Computed values

| compound | symmetry | system | theory | remark | result |
|---|---|---|---|---|---|
| Rb2NiBr5 | I4mm | - | hybrid DFT (HSE06) | - | electron effective mass 1.72 m_e |
| AlHfNiPd | P63mc, #186 | - | MACE-MPA-0 (machine-learned potential) | - | lowest optical phonon at the zone centre (negative if imaginary) 74.48 cm⁻¹ |
| AlMgY | Imma, #74 | lattice parameters set to CaMgAl values | DFT-PBEsol | - | resistivity at 300 K 37.4 μΩ cm |
| SnC (tin carbide) | P42/mnm, #136 | uniaxial [001] strain of -0.5% | DFT (r2SCAN) | without LO-TO splitting | highest zone-center phonon 698 cm-1 |
| In2GaAlAs4 | R3m | - | DFT-PBEsol | without LO-TO splitting | highest zone-center phonon 355 cm-1 |
| CGe2Sn | R3m, #160 | - | DFT-PBEsol | - | bulk modulus 89 GPa |
| MoO2 | Fm-3m | - | DFT (LDA) | - | magnetic moment 0.64 μB/atom |
| Mo3Se8Sn | R-3, #148 | - | DFT (r2SCAN) | - | magnetic moment 0.38 μB/atom |
| B20 GeRu | - | - | PET-OMat-S (machine-learned potential) | - | volume 14.6 Å³/atom |
| AuCs5O2Te | P4/mmm, #123 | - | SevenNet-l3i5 (machine-learned potential) | - | volume 40.5 Å³/atom |
| Ir5RhCo4 | Amm2 | - | PET-OMat-S (machine-learned potential) | - | transverse speed of sound in a polycrystal 3.072 km/s; elastic Debye temperature 430.9 K |
| Sc4Co | I4/m | +1% biaxial strain in the (100) plane | DFT (r2SCAN) | - | density of states within about 0.2 eV of the Fermi level 1.108 states/eV per atom; energy relative to the unstrained cell 0.889 meV/atom; mean in-plane stress, positive in tension 0.672 GPa |